Calculated properties

substitutional S on Ge or Si sites at the Si₀.₅Ge₀.₅/Si(001) interface, 0.84 × 10¹⁴ atoms per square centimeter
functional: r2SCAN meta-GGA
remark: the alloy is an ordered stand-in
segregation energy (from the interior of Si): -0.02 eV
segregation energy (from the interior of Si0.5Ge0.5): -0.05 eV

Co in place of Ni at the interface of NiGe(101) on Ge(111), 1.79×10¹⁴ per cm²
functional: r2SCAN meta-GGA
remark: an idealized interface; this method failed its lab check
segregation energy (from the interior of NiGe): -0.16 eV
shift of the electron barrier (doped less clean): 0.01 eV

substitutional Sn impurity (Al or Ga site) at the AlN/GaN(0001) interface, 2.85 × 10¹⁴ atoms per square centimeter
functional: r2SCAN meta-GGA
segregation energy (from the interior of GaN): 0.15 eV
segregation energy (from the interior of AlN): -0.27 eV
partition energy (inside AlN less inside GaN): 0.41 eV

Se substituting for Si at the C54-TiSi₂(010)/Si(001) interface, 1.35 × 10¹⁴ atoms per square centimeter
functional: r2SCAN meta-GGA
remark: the contact is strongly strained; an idealized interface; this method failed its lab check
segregation energy (from the interior of Si): -2.20 eV
segregation energy (from the interior of C54-TiSi2): -0.66 eV
partition energy (inside C54-TiSi2 less inside Si): -1.54 eV

P in place of As at the interface of TiN(001) on In0.5Ga0.5As(001), 1.44×10¹⁴ per cm²
functional: r2SCAN meta-GGA
remark: an idealized interface; this method failed its lab check on Si and Ge
segregation energy (from the interior of In0.5Ga0.5As): -0.10 eV

Ge-for-Ga substitution at the Au/GaAs interface, Au(001) on GaAs(001), 1.56 × 10¹⁴ atoms per square centimeter
functional: r2SCAN meta-GGA
remark: the reference site may not be converged; an idealized interface; this method failed its lab check on Si and Ge
segregation energy (from the interior of GaAs): -0.93 eV

Si in place of Ge at the interface of GeO2 on Ge(111), 1.79×10¹⁴ per cm²
functional: HSE06 hybrid DFT
remark: an idealized interface; this method failed its lab check
segregation energy (from the interior of Ge): -3.70 eV
potential step from the dopant (rise of GeO2's bands against Ge's): 0.11 eV

Se incorporated on the As sublattice at the Al₀.₂₅Ga₀.₇₅As-on-GaAs(001) interface, 0.78 × 10¹⁴ atoms per square centimeter
functional: r2SCAN meta-GGA
segregation energy (from the interior of GaAs): -0.03 eV
segregation energy (from the interior of Al0.25Ga0.75As): 0.00 eV

Sn substituting for Si at the C54-TiSi₂(010)/Si(001) interface, 1.35 × 10¹⁴ atoms per square centimeter
functional: HSE06 hybrid DFT
remark: the contact is strongly strained; an idealized interface; the same calculation in r2SCAN failed its lab check
segregation energy (from the interior of Si): -0.49 eV
segregation energy (from the interior of C54-TiSi2): -0.89 eV
partition energy (inside C54-TiSi2 less inside Si): 0.40 eV

(101)-oriented NiSi contact on (111)-oriented silicon, with tin substituted for silicon at the interface, 1.95 × 10¹⁴ atoms per square centimeter
functional: HSE06 hybrid DFT
remark: an idealized interface; the same calculation in r2SCAN failed its lab check
segregation energy (from the interior of Si): -0.55 eV
segregation energy (from the interior of NiSi): -0.95 eV
partition energy (inside NiSi less inside Si): 0.40 eV
shift of the electron barrier (doped less clean): -0.03 eV

Li_i at the Ge/Si(111) heterointerface, 1.95 × 10¹⁴ atoms per square centimeter
functional: r2SCAN meta-GGA
segregation energy (from the interior of Si): 0.05 eV
segregation energy (from the interior of Ge): -0.10 eV
partition energy (inside Ge less inside Si): 0.15 eV

interstitial Cl at the Al₀.₂₅Ga₀.₇₅As/GaAs(001) interface, 1.56 × 10¹⁴ atoms per square centimeter
functional: r2SCAN meta-GGA
segregation energy (from the interior of Al0.25Ga0.75As): -0.04 eV
shift of the band offsets (Al0.25Ga0.75As less GaAs): 0.04 eV

Mo_Co substitutional defect at the interface between CoSi₂(110) and Si(110), 1.59 × 10¹⁴ atoms per square centimeter
functional: r2SCAN meta-GGA
remark: another sort of site lies lower; the contact is strongly strained; an idealized interface; this method failed its lab check
segregation energy (from the interior of CoSi2): -0.26 eV

Sb in place of As or P at the interface of In0.5Ga0.5As on InP(001), 1.43×10¹⁴ per cm²
functional: HSE06 hybrid DFT
segregation energy (from the interior of InP): -0.06 eV
segregation energy (from the interior of In0.5Ga0.5As): 0.04 eV
partition energy (inside In0.5Ga0.5As less inside InP): -0.10 eV
shift of the band offsets (In0.5Ga0.5As less InP): 0.01 eV

TiC(111)/4H-SiC(0001) contact with interfacial S_C substitution, 3.05 × 10¹⁴ atoms per square centimeter
functional: HSE06 hybrid DFT
remark: a lone dopant may differ; an idealized interface; the same calculation in r2SCAN failed its lab check on Si and Ge
segregation energy (from the interior of 4H-SiC): -3.28 eV
segregation energy (from the interior of TiC): 0.18 eV
partition energy (inside TiC less inside 4H-SiC): -3.46 eV
shift of the electron barrier (doped less clean): -0.10 eV

Bi substituting for Si at the C54-TiSi₂(010)/Si(001) interface, 1.35 × 10¹⁴ atoms per square centimeter
functional: r2SCAN meta-GGA
remark: the contact is strongly strained; the reference site may not be converged; an idealized interface; this method failed its lab check
segregation energy (from the interior of Si): -1.14 eV
segregation energy (from the interior of C54-TiSi2): -1.17 eV
partition energy (inside C54-TiSi2 less inside Si): 0.03 eV

(110)-oriented WSi₂ contact on (001)-oriented silicon, with aluminum substituted for silicon at the interface, 1.12 × 10¹⁴ atoms per square centimeter
functional: r2SCAN meta-GGA
remark: an idealized interface; this method failed its lab check
segregation energy (from the interior of Si): -1.41 eV
segregation energy (from the interior of WSi2): -0.38 eV
partition energy (inside WSi2 less inside Si): -1.02 eV
shift of the electron barrier (doped less clean): -0.04 eV

interfacial Al_Si in the graded model of SiO₂ on Si(111), 1.95 × 10¹⁴ atoms per square centimeter
functional: r2SCAN meta-GGA
remark: a nearly equal site gives another shift; a lone dopant may differ; an idealized interface; this method failed its lab check
segregation energy (from the interior of Si): -0.98 eV
potential step from the dopant (rise of SiO2's bands against Si's): 0.47 eV

C-for-As substitution at the Pt/GaAs interface, Pt(001) on GaAs(001), 1.56 × 10¹⁴ atoms per square centimeter
functional: HSE06 hybrid DFT
remark: an idealized interface; the same calculation in r2SCAN failed its lab check on Si and Ge
segregation energy (from the interior of GaAs): -0.89 eV

In_Si at the TiN(001)/Si(001) interface, 0.67 × 10¹⁴ atoms per square centimeter
functional: r2SCAN meta-GGA
remark: an idealized interface; this method failed its lab check
segregation energy (from the interior of Si): -1.68 eV
shift of the electron barrier (doped less clean): 0.06 eV

platinum substitution for cobalt at the type A interface between CoSi₂(111) and Si(111), 1.95 × 10¹⁴ atoms per square centimeter
functional: r2SCAN meta-GGA
remark: another sort of site lies lower; the contact is strongly strained; an idealized interface; this method failed its lab check
segregation energy (from the interior of CoSi2): 0.49 eV

substitutional N at the Al(001)/Si(001) interface, on the Si site, 0.42 × 10¹⁴ atoms per square centimeter
functional: r2SCAN meta-GGA
remark: another sort of site lies lower; the contact is strongly strained; an idealized interface; this method failed its lab check
segregation energy (from the interior of Si): -2.87 eV

Cl as an interstitial at the interface of C54-TiSi2(111) on Si(001), 0.56×10¹⁴ per cm²
functional: r2SCAN meta-GGA
remark: another sort of site lies lower; an idealized interface; this method failed its lab check
segregation energy (from the interior of Si): -2.31 eV
segregation energy (from the interior of C54-TiSi2): -4.11 eV
shift of the electron barrier (doped less clean): 0.00 eV

Zn in place of Ge or Si at the interface of Ge on Si(001), 0.84×10¹⁴ per cm²
functional: r2SCAN meta-GGA
segregation energy (from the interior of Si): -0.87 eV
segregation energy (from the interior of Ge): 0.17 eV

Al in place of Si at the interface of CoSi2(111) on Si(111), type B, 0.65×10¹⁴ per cm²
functional: r2SCAN meta-GGA
remark: the contact is strongly strained; an idealized interface; this method failed its lab check
segregation energy (from the interior of Si): -1.47 eV
segregation energy (from the interior of CoSi2): -0.49 eV

S-for-As substitution at the Pt/GaAs interface, Pt(001) on GaAs(001), 0.78 × 10¹⁴ atoms per square centimeter
functional: r2SCAN meta-GGA
remark: the reference site may not be converged; an idealized interface; this method failed its lab check on Si and Ge
segregation energy (from the interior of GaAs): -1.09 eV

(100)-oriented NiSi contact on (111)-oriented silicon, with nitrogen substituted for silicon at the interface, 1.3 × 10¹⁴ atoms per square centimeter
functional: r2SCAN meta-GGA
remark: another sort of site lies lower; the contact is strongly strained; an idealized interface; this method failed its lab check
segregation energy (from the interior of Si): -1.95 eV
segregation energy (from the interior of NiSi): -3.33 eV
partition energy (inside NiSi less inside Si): 1.38 eV

H_i at the Si₀.₅Ge₀.₅/Si(001) heterointerface, 0.84 × 10¹⁴ atoms per square centimeter
functional: r2SCAN meta-GGA
remark: the alloy is an ordered stand-in
segregation energy (from the interior of Si): 0.01 eV
segregation energy (from the interior of Si0.5Ge0.5): -0.10 eV

substitutional S impurity (As or P site) at the In₀.₅Ga₀.₅As/InP(001) interface, 1.43 × 10¹⁴ atoms per square centimeter
functional: HSE06 hybrid DFT
segregation energy (from the interior of InP): -0.04 eV
segregation energy (from the interior of In0.5Ga0.5As): -0.06 eV
partition energy (inside In0.5Ga0.5As less inside InP): 0.01 eV

O_i at the NiSi₂(111)/Si(111) interface, type A, 0.49 × 10¹⁴ atoms per square centimeter
functional: r2SCAN meta-GGA
remark: an idealized interface; this method failed its lab check
segregation energy (from the interior of Si): 0.08 eV
segregation energy (from the interior of NiSi2): -1.41 eV
shift of the electron barrier (doped less clean): 0.02 eV

(001)-oriented ZrSi contact on (111)-oriented silicon, with germanium substituted for silicon at the interface, 1.95 × 10¹⁴ atoms per square centimeter
functional: r2SCAN meta-GGA
remark: the contact is strongly strained; an idealized interface; this method failed its lab check
segregation energy (from the interior of Si): -0.13 eV
segregation energy (from the interior of ZrSi): -0.38 eV
partition energy (inside ZrSi less inside Si): 0.25 eV

substitutional As at the Ag(111)/Si(111) interface, on the Si site, 0.65 × 10¹⁴ atoms per square centimeter
functional: r2SCAN meta-GGA
remark: the reference site may not be converged; an idealized interface; this method failed its lab check
segregation energy (from the interior of Si): -0.84 eV